Simulation summary

formula & symmetry & theory & remark & result & measured \\
\hline
Zr10Sn7 & P-31m, trigonal & r2SCAN meta-GGA & - & mean atomic volume 22.7 A^3/atom & - \\
Ba2SrPt4Sn3 & P-4m2, tetragonal & r2SCAN meta-GGA & - & zz component of the Ba electric-field-gradient tensor in its principal axis system -5.88 ×10²¹ V/m²; (V_xx − V_yy)/V_zz at the Ba site 0.43; absolute value of eQV_zz/h at the barium nucleus 33.6 MHz; highest Ba NQR frequency 17.3 MHz; zz component of the Sr electric-field-gradient tensor in its principal axis system 9.06 ×10²¹ V/m²; (V_xx − V_yy)/V_zz at the Sr site 0.00 & - \\
Cs2KPb2Cl7 & I4/mmm & r2SCAN+rVV10 & - & mean Cs Bader volume 41.5 Å³; mean K Bader volume 27.4 Å³; mean Pb Bader volume 22.6 Å³; mean Cl Bader volume 37.4 Å³ & - \\
HoHg2 & P6/mmm & r2SCAN meta-GGA & - & ρλ figure of merit along the worst transport axis 16.6 ×10⁻¹⁶ Ω m²; charge-current spin polarization P_j 9 % & - \\
C6H4N2S2 & P21/c, monoclinic & r2SCAN+rVV10 & - & C44 3.1 GPa; C55 5.9 GPa; C66 10.0 GPa; C15 1.5 GPa; C25 0.8 GPa; C35 -1.3 GPa & - \\
MnPd5Pt2 & Pbam & r2SCAN meta-GGA & - & total magnetic moment per atom 0.00 μ_B/atom & - \\
VCr2Pt9 & P4/mmm, tetragonal & r2SCAN meta-GGA & - & bulk modulus 244 GPa & - \\
Ca3Al2Sn3 & Pnma, orthorhombic & r2SCAN meta-GGA & - & computed E_gap with SO coupling 0.00 eV & - \\
Cs2LaCuCl6 & Fm-3m, cubic & r2SCAN + SOC & - & valence-band spin splitting 0.00 meV; linear spin-splitting coefficient for holes 0.00 eV Å; conduction-electron spin splitting 0.00 meV; CB spin-splitting coefficient α 0.00 eV Å & - \\
cubic rhenium(VI) oxide & - & r2SCAN meta-GGA & metallic, and in good metals electrons carry most of the heat & κ_e (Wiedemann–Franz, 300 K) 120 W/mK; ratio of bulk modulus to shear modulus 1.92; v_l 7.82 km/s; transverse wave speed c_T 4.33 km/s; average sound velocity 4.83 km/s; Θ_D 609 K; minimal lattice thermal conductivity (k_min) 1.6 W/mK & Debye temperature 544.8 K (cubic, single crystal, 300 K, from elastic constants, from Hill average of single-crystal elastic constants, ultrasonic pulse) \\
Y2PtGa & P4/mmm & r2SCAN meta-GGA & - & wavelength at the reflectance minimum 410 nm; reflectance at the dip minimum 41 % & - \\
La6InAl & P4/mmm, tetragonal & r2SCAN meta-GGA & - & electron occupation of the 5d subshell per lanthanum atom 2.3; centre of gravity of the occupied La 5d states with respect to the Fermi energy -1.06 eV; electron occupation of the 4f subshell per lanthanum atom 0.1; centre of gravity of the occupied La 4f states with respect to the Fermi energy -0.76 eV; electron occupation of the 5s subshell per indium atom 1.2; centre of gravity of the occupied In 5s states with respect to the Fermi energy -5.20 eV & - \\
CrMnFeSi & F-43m & r2SCAN meta-GGA & - & nearest-neighbour bond length d(Cr–Fe) 2.41 Å; nearest-neighbour bond length d(Cr–Mn) 2.41 Å; nearest-neighbour bond length d(Mn–Si) 2.41 Å & - \\
TiNbVIr & F-43m, cubic & r2SCAN meta-GGA & - & Im ε_inter at ħω = 3 eV 17; Im ε_inter at ħω = 5 eV 15 & - \\
Sr2NiPoO6 & C2/m, monoclinic & r2SCAN+U & - & hole effective mass along a* 0.57 mₑ; c-axis hole mass m_h,c 1.2 mₑ; m_h* along b 1.2 mₑ & - \\
LaNiAl4 & Cmcm, orthorhombic & r2SCAN meta-GGA & - & Im ε_inter at ħω = 3 eV 17; Im ε_inter at ħω = 5 eV 8.7 & - \\
KTl2SnBr6 & P21/c & r2SCAN+rVV10 & - & mean K Bader volume 21.3 Å³; mean Tl Bader volume 32.0 Å³; mean Sn Bader volume 18.4 Å³; mean Br Bader volume 39.1 Å³ & - \\
Sr2SnSe3F2 & Pnma, orthorhombic & r2SCAN meta-GGA & - & electron occupation of the 5s subshell per tin atom 1.2; centroid of the occupied Sn 5s PDOS (E_VBM = 0) -7.74 eV; electron occupation of the 5p subshell per tin atom 1.8; centroid of the occupied Sn 5p PDOS (E_VBM = 0) -4.07 eV; electron occupation of the 4p subshell per selenium atom 4.8; centroid of the occupied Se 4p PDOS (E_VBM = 0) -1.50 eV & - \\
PtCu6Zn2 & C2/m, monoclinic & r2SCAN meta-GGA & - & Pt 5d projected DOS at the Fermi level (states/eV per Pt atom) 0.22; Cu 3d projected DOS at the Fermi level (states/eV per Cu atom) 0.090; Zn 3d projected DOS at the Fermi level (states/eV per Zn atom) 0.008 & - \\
ScTiPd2 & Fm-3m, cubic & r2SCAN meta-GGA & - & Im ε_inter at ħω = 3 eV 7.3; Im ε_inter at ħω = 5 eV 13 & - \\
Fr2(NH3)H2 & Cm, monoclinic & r2SCAN meta-GGA & - & Bader partial charge averaged over Fr sites 0.80 e; Bader partial charge averaged over N sites -1.29 e; Bader partial charge averaged over H sites -0.06 e & - \\
VMn5Ru6 & Cmmm, orthorhombic & r2SCAN meta-GGA & - & V atomic magnetic moment μ(V) 0.37 Bohr magnetons & - \\
Ag14GaSn & Amm2, orthorhombic & r2SCAN meta-GGA & - & mean atomic volume 17.6 A^3/atom & - \\
Cs2GeB4S9 & C2, monoclinic & r2SCAN meta-GGA & - & r²SCAN energy gap without spin-orbit interaction 2.46 eV & - \\
NaAlVF6 & P-31c, trigonal & r2SCAN+U shifted to the HSE06 gap & - & refractive index extrapolated to infinite wavelength 1.41; ε_∞ 1.99; refractive index at 589 nm 1.42; Δn (long-wavelength limit) 0.014; birefringence Δn at 589 nm 0.014; Abbe's number 93 & - \\
Mn3SnO8 & P63mc, hexagonal & r2SCAN+U & - & Mn atomic magnetic moment μ(Mn) 2.66 Bohr magnetons & - \\
tungsten hemicarbide & Pbcn, orthorhombic & r2SCAN meta-GGA & - & W 5d projected DOS at the Fermi level (states/eV per W atom) 0.61; C 2p projected DOS at the Fermi level (states/eV per C atom) 0.091 & - \\
La4MnCl5 & C2/m, monoclinic & HSE06 hybrid DFT & - & computed band gap 0.00 eV & - \\
Ca4AsNTe & Cmcm & r2SCAN+rVV10 & - & conduction-band density-of-states effective mass 0.40 mₑ; effective density of states in the conduction band at 300 K 6.5e+18 per cm³; gap to the next-higher conduction band 0.74 eV; hole effective mass m_h* 0.49 mₑ; effective hole mass for density of states calculations 0.75 mₑ; effective density of states in the valence band at 300 K 1.6e+19 per cm³ & - \\
RbAg2NbCl8 & P-1, triclinic & r2SCAN+rVV10 shifted to the HSE06 gap & - & computed optical absorption onset relative to E_g 0.01 eV; direct absorption onset at α = 10 μm⁻¹ 1.54 eV; 589 nm absorption coefficient due to k-conserving transitions 9.5 per μm; maximum theoretical PV efficiency for a 0.5-micrometer-thick absorber (direct absorption only) 31.3 % & - \\
TaMo10 & C2/m, monoclinic & r2SCAN meta-GGA & - & electron occupation of the 5d subshell per tantalum atom 3.9; centre of gravity of the occupied Ta 5d states with respect to the Fermi energy -2.70 eV; electron occupation of the 4d subshell per molybdenum atom 5.2; centre of gravity of the occupied Mo 4d states with respect to the Fermi energy -2.86 eV & - \\
Ca3MgPd4 & P4/mmm, tetragonal & r2SCAN meta-GGA & - & C11 85.8 GPa; C12 56.6 GPa; C13 54.9 GPa; C33 104 GPa; C44 31.0 GPa; C66 31.6 GPa & - \\